Within DFT (r2SCAN), a Zn atom (bonded to 3 O; to 4 O without the defect; 1.82 Å from the defect) at an O vacancy (charge 0; the missing O was bonded to 2 Ga and 2 Zn; nearest metals Ga at 1.2 Å, Zn at 1.8 Å, Zn at 1.9 Å, Ga at 2.6 Å and Ga at 2.9 Å) in a-InGaZnO₄ at a low density of 5.53 g/cm³ (remark: not checked against measurements; a learned potential made the glass; with the core hole its sign may differ) is found to have an initial-state Zn 1s binding-energy shift (relative to its element's mean in the defect-free film) of 0.36 eV and an initial-state Zn 1s binding-energy shift (relative to the same atom without the defect) of 0.99 eV. Within DFT (r2SCAN), a Zn atom (bonded to 5 O; 3.36 Å from the defect) at interstitial H (charge -1; as H on metal; nearest metals Ga at 1.5 Å, Ga at 2.3 Å, Zn at 2.5 Å, Zn at 3.0 Å and Ga at 3.1 Å) in amorphous In-Ga-Zn oxide (In:Ga:Zn = 1:1:4) (remark: not checked against measurements; a learned potential made the glass; usually not the lowest form at this charge; without the cell's charged background, about 0.2 eV higher per unit of positive charge; with the core hole its sign may differ) is found to have an initial-state Zn 1s binding-energy shift (relative to its element's mean in the defect-free film) of -0.23 eV and an initial-state Zn 1s binding-energy shift (relative to the same atom without the defect) of -0.10 eV. A Zn atom (bonded to 4 O; 2.38 Å from the defect) at interstitial H (charge -1; as a hydroxyl; nearest metals Zn at 2.4 Å, Ga at 2.4 Å, Zn at 2.6 Å, Ga at 2.9 Å and Zn at 3.2 Å) in amorphous mixed oxide of indium, gallium and zinc in the atomic proportions 1:3:6 was studied in DFT (r2SCAN) (remark: not checked against measurements; a learned potential made the glass; it may ionize in a larger cell; metals trap two of the electrons, and in HSE06 such forms are almost never as stable as charge +1; without the cell's charged background, about 0.2 eV higher per unit of positive charge; with the core hole its sign may differ), where its initial-state Zn 1s binding-energy shift (relative to its element's mean in the defect-free film) equals -0.22 eV and its initial-state Zn 1s binding-energy shift (relative to the same atom without the defect) equals -0.09 eV. A Zn atom (bonded to 4 O; 2.61 Å from the defect) at interstitial H (charge +1; as a hydroxyl; nearest metals Zn at 2.4 Å, Zn at 2.6 Å, Zn at 2.6 Å, Zn at 2.6 Å and Zn at 2.7 Å) in amorphous indium zinc oxide with an atomic In:Zn ratio of 1:2 was studied in DFT (r2SCAN) (remark: not checked against measurements; a learned potential made the glass; the structure isn't a minimum in HSE06; without the cell's charged background, about 0.2 eV higher per unit of positive charge; with the core hole its sign may differ), where its initial-state Zn 1s binding-energy shift (relative to its element's mean in the defect-free film) equals 0.34 eV and its initial-state Zn 1s binding-energy shift (relative to the same atom without the defect) equals 0.07 eV. A Zn atom (bonded to 4 O; 3.57 Å from the defect) at an O vacancy holding two H (charge +2; as one H on metal and a hydroxyl; the missing O was bonded to 2 Ga and 1 Zn; nearest metals Ga at 1.7 Å, Ga at 2.1 Å, Zn at 2.2 Å, Zn at 3.3 Å and Zn at 3.5 Å) in amorphous gallium zinc oxide with an atomic Ga:Zn ratio of 1:1 was studied in DFT (r2SCAN) (remark: not checked against measurements; a learned potential made the glass; without the cell's charged background, about 0.2 eV higher per unit of positive charge; with the core hole its sign may differ), where its initial-state Zn 1s binding-energy shift (relative to its element's mean in the defect-free film) equals 0.32 eV and its initial-state Zn 1s binding-energy shift (relative to the same atom without the defect) equals 0.04 eV. A Zn atom (bonded to 4 O; 2.36 Å from the defect) at interstitial H (charge +1; as a hydroxyl; nearest metals Zn at 2.4 Å, Zn at 2.5 Å, Zn at 2.5 Å, Zn at 2.5 Å and In at 2.6 Å) in amorphous indium zinc oxide with an atomic In:Zn ratio of 1:3 was studied in DFT (r2SCAN) (remark: not checked against measurements; a learned potential made the glass; without the cell's charged background, about 0.2 eV higher per unit of positive charge; with the core hole its sign may differ), where its initial-state Zn 1s binding-energy shift (relative to its element's mean in the defect-free film) equals 0.55 eV and its initial-state Zn 1s binding-energy shift (relative to the same atom without the defect) equals 0.09 eV. A Zn atom (bonded to 4 O; 3.87 Å from the defect) at an O vacancy holding one H (charge -1; as H on metal; the missing O was bonded to 1 In, 1 Ga and 2 Zn; nearest metals Zn at 2.0 Å, Ga at 2.0 Å, In at 2.1 Å, Zn at 2.3 Å and Zn at 3.4 Å) in amorphous mixed oxide of indium, gallium and zinc in the atomic proportions 1:1:2 was studied in DFT (r2SCAN) (remark: not checked against measurements; a learned potential made the glass; it may ionize in a larger cell; metals trap two of the electrons, and in HSE06 such forms are almost never as stable as charge +1; without the cell's charged background, about 0.2 eV higher per unit of positive charge; with the core hole its sign may differ), where its initial-state Zn 1s binding-energy shift (relative to its element's mean in the defect-free film) equals 0.24 eV and its initial-state Zn 1s binding-energy shift (relative to the same atom without the defect) equals 0.07 eV.